{"formula": "Hg1 Mg2 Se5 Zn2", "sg": "I-4m2, tetragonal", "xc": "PBE0", "calculated maximum bandgap in the neighbourhood of the Fermi energy [eV]": 2.604, "calculated gap between the highest occupied and lowest unoccupied levels [eV]": 2.604}
{"formula": "C2 Cs1 N5", "sg": "C2/c, monoclinic", "case": "Ge at the C position (2-fold site), 1 in 8", "xc": "r2SCAN+rVV10", "calculated maximum bandgap in the neighbourhood of the Fermi energy [eV]": 3.865, "calculated gap between the highest occupied and lowest unoccupied levels [eV]": 3.865}
{"formula": "MgPb3Sn2Te6", "sg": "P-1", "xc": "DFT (PBEsol)", "calculated maximum bandgap in the neighbourhood of the Fermi energy [eV]": 0.497, "calculated gap between the highest occupied and lowest unoccupied levels [eV]": 0.497}
{"formula": "Ag1 In1 Sn1 Te4", "sg": "I-4, tetragonal", "case": "Cl at the Te position, 1 in 20", "xc": "HSE06 hybrid DFT", "remark": "doubtful: a missing or small moment may come from starting with too little spin, or none", "calculated maximum bandgap in the neighbourhood of the Fermi energy [eV]": 0.814, "calculated gap between the highest occupied and lowest unoccupied levels [eV]": 0.000}
{"formula": "S2 Se1 Zn3", "sg": "Pm, monoclinic", "xc": "HISS", "calculated maximum bandgap in the neighbourhood of the Fermi energy [eV]": 3.348, "calculated gap between the highest occupied and lowest unoccupied levels [eV]": 3.348}
{"formula": "La3 O3 S1", "sg": "R-3, rhombohedral", "case": "As at the S position, 1 in 4", "xc": "r2SCAN+D3(BJ)", "calculated maximum bandgap in the neighbourhood of the Fermi energy [eV]": 0.735, "calculated gap between the highest occupied and lowest unoccupied levels [eV]": 0.039}
{"formula": "Ag1 As1 Ca1 O4", "sg": "I-4, tetragonal", "case": "neutral Ag-on-As antisite defect, 28-atom cell", "xc": "evGW0@PBEsol", "remark": "doubtful", "calculated maximum bandgap in the neighbourhood of the Fermi energy [eV]": 1.679}
{"formula": "Cd7 S6 Se1", "sg": "R3m, rhombohedral", "xc": "r2SCAN+D3(BJ)+SOC", "calculated maximum bandgap in the neighbourhood of the Fermi energy [eV]": 1.074, "calculated gap between the highest occupied and lowest unoccupied levels [eV]": 1.074}
{"formula": "Ba4 Li1 O12 Ta3", "sg": "Im-3m, cubic", "case": "neutral Ba vacancy defect, 40-atom cell", "xc": "r2SCAN meta-GGA", "calculated maximum bandgap in the neighbourhood of the Fermi energy [eV]": 3.498, "calculated gap between the highest occupied and lowest unoccupied levels [eV]": 0.000}
{"formula": "WAlO4", "sg": "C2/m", "case": "As substituting for O (site 3 of 3), 1 in 24", "xc": "r2SCAN meta-GGA", "remark": "doubtful", "calculated maximum bandgap in the neighbourhood of the Fermi energy [eV]": 0.743}
{"formula": "In1 P1 Rb1", "sg": "C2/m, monoclinic", "case": "neutral In vacancy defect, 36-atom cell", "xc": "DFT (PBEsol)", "calculated maximum bandgap in the neighbourhood of the Fermi energy [eV]": 0.277, "calculated gap between the highest occupied and lowest unoccupied levels [eV]": 0.000}
{"formula": "MgC2", "sg": "P42/mnm", "case": "As substituting for Mg, 1 in 16", "xc": "vdW-DF-cx", "remark": "doubtful: the cell's symmetry or starting geometry may have kept it from a lower structure", "calculated maximum bandgap in the neighbourhood of the Fermi energy [eV]": 0.824, "calculated gap between the highest occupied and lowest unoccupied levels [eV]": 0.435}
{"formula": "Al1 N1 O2 Zn2", "sg": "Cmc2₁, orthorhombic", "case": "Ga at the Zn position, 1 in 12", "xc": "DFT-LDA", "calculated maximum bandgap in the neighbourhood of the Fermi energy [eV]": 1.712, "calculated gap between the highest occupied and lowest unoccupied levels [eV]": 0.000}
{"formula": "Ca3 In1 Na3 P4", "sg": "P6₃mc, hexagonal", "xc": "r2SCAN meta-GGA", "calculated maximum bandgap in the neighbourhood of the Fermi energy [eV]": 1.300, "calculated gap between the highest occupied and lowest unoccupied levels [eV]": 1.300}
{"formula": "Rb3KCu2P2", "sg": "Pm", "xc": "evGW@r2SCAN", "calculated maximum bandgap in the neighbourhood of the Fermi energy [eV]": 2.017, "calculated gap between the highest occupied and lowest unoccupied levels [eV]": 2.017}
{"formula": "Cd3 S1 Se3 Zn1", "sg": "Pm, monoclinic", "case": "neutral Zn vacancy defect, 32-atom cell", "xc": "optB88-vdW", "calculated maximum bandgap in the neighbourhood of the Fermi energy [eV]": 0.912, "calculated gap between the highest occupied and lowest unoccupied levels [eV]": 0.000}
{"formula": "Cd1 O8 Sn2 Zn3", "sg": "R-3m, rhombohedral", "case": "neutral Zn vacancy defect, 28-atom cell", "xc": "r2SCAN meta-GGA", "calculated maximum bandgap in the neighbourhood of the Fermi energy [eV]": 0.853, "calculated gap between the highest occupied and lowest unoccupied levels [eV]": 0.000}
{"formula": "orthorhombic LaTaO₄", "case": "C at the O position (site 1 of 4), 6.25% C", "xc": "HSE06 hybrid DFT", "calculated maximum bandgap in the neighbourhood of the Fermi energy [eV]": 2.411, "calculated gap between the highest occupied and lowest unoccupied levels [eV]": 2.411, "net spin magnetisation per cell [μ_B]": 2, "highest spin moment of any atom [μ_B]": 1.071}
{"formula": "HfSnO4", "sg": "Pmmm", "case": "Cl substituting for O (next to 1 Hf and 2 Sn), 6.25% Cl", "xc": "r2SCAN meta-GGA", "calculated maximum bandgap in the neighbourhood of the Fermi energy [eV]": 2.241, "calculated gap between the highest occupied and lowest unoccupied levels [eV]": 0.000}
{"formula": "Ge2S3Se", "sg": "Cm", "xc": "SCAN+rVV10", "calculated maximum bandgap in the neighbourhood of the Fermi energy [eV]": 1.845, "calculated gap between the highest occupied and lowest unoccupied levels [eV]": 1.845}
{"formula": "In2Ga5PAs6", "sg": "R3m", "case": "neutral O interstitial, 42-atom cell", "xc": "HSE06 hybrid DFT", "calculated maximum bandgap in the neighbourhood of the Fermi energy [eV]": 0.747, "calculated gap between the highest occupied and lowest unoccupied levels [eV]": 0.747}
{"formula": "Ba5Bi3O", "sg": "Fmmm", "case": "neutral Bi vacancy (site 3 of 3), 36-atom cell", "xc": "DFT (PBEsol)", "calculated maximum bandgap in the neighbourhood of the Fermi energy [eV]": 0.338}
{"formula": "Cd5 S1 Se2 Te2", "sg": "Cm, monoclinic", "xc": "r2SCAN+SOC", "calculated maximum bandgap in the neighbourhood of the Fermi energy [eV]": 0.781, "calculated gap between the highest occupied and lowest unoccupied levels [eV]": 0.781}
{"formula": "thortveitite-type Sc₂Si₂O₇", "case": "Ti at the Si position, 1 in 8", "xc": "DD-r2SCANH", "calculated maximum bandgap in the neighbourhood of the Fermi energy [eV]": 7.777, "calculated gap between the highest occupied and lowest unoccupied levels [eV]": 7.777}
{"formula": "CuAu-ordered CuInS₂", "case": "Ag at the Cu position, 12.5% Ag", "xc": "r2SCANh+SOC", "calculated maximum bandgap in the neighbourhood of the Fermi energy [eV]": 0.995, "calculated gap between the highest occupied and lowest unoccupied levels [eV]": 0.995, "measured": "undoped CuInS2 (chalcopyrite): band gap = 1.5 eV (direct, rounded value)"}
{"formula": "Al3 Ga3 P5 Sb1", "sg": "P3m1, trigonal", "case": "neutral Al-on-Ga antisite defect (site 2 of 3), 36-atom cell", "xc": "HSE12s", "calculated maximum bandgap in the neighbourhood of the Fermi energy [eV]": 0.475, "calculated gap between the highest occupied and lowest unoccupied levels [eV]": 0.475}
{"formula": "Ag1 F6 Ru1", "sg": "P-31c, trigonal", "xc": "HSE06 hybrid DFT", "calculated maximum bandgap in the neighbourhood of the Fermi energy [eV]": 1.916, "calculated gap between the highest occupied and lowest unoccupied levels [eV]": 1.916, "highest spin moment of any atom [μ_B]": 1.898}
{"formula": "CaTi2O4-type MgAl₂O₄", "xc": "HSE06 hybrid DFT", "calculated maximum bandgap in the neighbourhood of the Fermi energy [eV]": 7.125, "calculated gap between the highest occupied and lowest unoccupied levels [eV]": 7.125}
{"formula": "GeSb2Te4", "sg": "R3m", "xc": "optB88-vdW", "calculated maximum bandgap in the neighbourhood of the Fermi energy [eV]": 0.318, "calculated gap between the highest occupied and lowest unoccupied levels [eV]": 0.318}
{"formula": "Cd3Hg2S4Se", "sg": "F222", "xc": "HSE06 hybrid DFT", "calculated maximum bandgap in the neighbourhood of the Fermi energy [eV]": 1.003, "calculated gap between the highest occupied and lowest unoccupied levels [eV]": 1.003}
{"formula": "HfSe3", "sg": "P21/m", "xc": "HSE06 hybrid DFT", "calculated maximum bandgap in the neighbourhood of the Fermi energy [eV]": 0.922, "calculated gap between the highest occupied and lowest unoccupied levels [eV]": 0.922, "measured": "optical gap = 1.02 eV (ZrSe3 type, diffuse reflectance spectroscopy)"}
{"formula": "Cd3 S4 Se3 Zn4", "sg": "R3m, rhombohedral", "xc": "HSE06 hybrid DFT", "calculated maximum bandgap in the neighbourhood of the Fermi energy [eV]": 1.765, "calculated gap between the highest occupied and lowest unoccupied levels [eV]": 1.765}